DFT results

1. nonpolar layered hexagonal ZnO with its layers kept flat and 25% of its cation sites taken by Mg in unbroken chains along c, supercell of Zn36Mg12O48, σij = 0 for all components: DFT (LDA) (remark: not checked against measurements) lattice constant a 3.403 Å, lattice constant c 4.312 Å